We ran r2SCAN on tetragonal AlCo4Y2Ge3 [P-4m2] and found that its plasma frequency is 2.26 eV, its rms Fermi velocity is 2.08 ×10⁵ m/s, its resistivity times mean free path is 21.9 ×10⁻¹⁶ Ω m², its lowest plasma frequency is 1.88 eV, its highest plasma frequency is 2.43 eV and its resistivity times mean free path along best axis is 19.4 ×10⁻¹⁶ Ω m². We ran r2SCAN on triclinic Ga2Au6Cu3 [P-1] and found that its plasma frequency is 6.71 eV, its rms Fermi velocity is 9.98 ×10⁵ m/s, its resistivity times mean free path is 11.3 ×10⁻¹⁶ Ω m², its lowest plasma frequency is 5.97 eV, its highest plasma frequency is 7.16 eV and its resistivity times mean free path along best axis is 10.0 ×10⁻¹⁶ Ω m². We ran r2SCAN on tetragonal RuNiTi4 [P4/mmm] and found that its plasma frequency is 4.05 eV, its rms Fermi velocity is 3.50 ×10⁵ m/s, its resistivity times mean free path is 11.1 ×10⁻¹⁶ Ω m², its lowest plasma frequency is 2.94 eV, its highest plasma frequency is 4.50 eV and its resistivity times mean free path along best axis is 9.13 ×10⁻¹⁶ Ω m². When tetragonal Ga2CuTi3 [P4/mmm] is calculated with r2SCAN, the plasma frequency is 3.13 eV, the rms Fermi velocity is 3.46 ×10⁵ m/s, the resistivity times mean free path is 18.6 ×10⁻¹⁶ Ω m², the lowest plasma frequency is 2.95 eV, the highest plasma frequency is 3.21 eV and the resistivity times mean free path along best axis is 17.8 ×10⁻¹⁶ Ω m². We ran r2SCAN on orthorhombic CoDyC2 [Amm2] and found that its plasma frequency is 2.15 eV, its rms Fermi velocity is 2.51 ×10⁵ m/s, its resistivity times mean free path is 28.6 ×10⁻¹⁶ Ω m², its lowest plasma frequency is 2.03 eV, its highest plasma frequency is 2.36 eV and its resistivity times mean free path along best axis is 22.2 ×10⁻¹⁶ Ω m². We ran r2SCAN on hexagonal Ga3PtSr2 [P-6m2] and found that its plasma frequency is 4.70 eV, its rms Fermi velocity is 6.04 ×10⁵ m/s, its resistivity times mean free path is 14.7 ×10⁻¹⁶ Ω m², its lowest plasma frequency is 2.44 eV, its highest plasma frequency is 5.49 eV and its resistivity times mean free path along best axis is 11.3 ×10⁻¹⁶ Ω m². We ran r2SCAN on rhombohedral AgZr2C [R-3m] and found that its plasma frequency is 3.31 eV, its rms Fermi velocity is 3.48 ×10⁵ m/s, its resistivity times mean free path is 17.3 ×10⁻¹⁶ Ω m², its lowest plasma frequency is 2.24 eV, its highest plasma frequency is 3.73 eV and its resistivity times mean free path along best axis is 14.3 ×10⁻¹⁶ Ω m². When tetragonal ordered SrIn1.5Ga2Al0.5 [P-4m2] is calculated with r2SCAN, the plasma frequency is 4.00 eV, the rms Fermi velocity is 8.63 ×10⁵ m/s, the resistivity times mean free path is 28.5 ×10⁻¹⁶ Ω m², the lowest plasma frequency is 2.03 eV, the highest plasma frequency is 4.68 eV and the resistivity times mean free path along best axis is 21.3 ×10⁻¹⁶ Ω m².